Computed values

formula, symmetry, theory, number of electrons in occupied 2p states per C atom, occupied C 2p band center relative to the valence band maximum [eV], number of electrons in occupied 1s states per H atom, occupied H 1s band center relative to the valence band maximum [eV], number of electrons in occupied 2p states per O atom, occupied O 2p band center relative to the valence band maximum [eV]
C11H11N5O5, P-1, r²SCAN+rVV10, 2.5, -5.71, 0.6, -7.20, 4.5, -4.37
C15H15ClN4O4, P-1, r²SCAN+rVV10, 2.7, -5.35, 0.7, -5.95, 4.5, -4.15